DFT results

* BaSrYSbO6 (F-43m): r2SCAN meta-GGA electron effective mass m* 0.41 m0
* RbKTl2O2 (Cm): r2SCAN meta-GGA electron effective mass m* 0.44 m0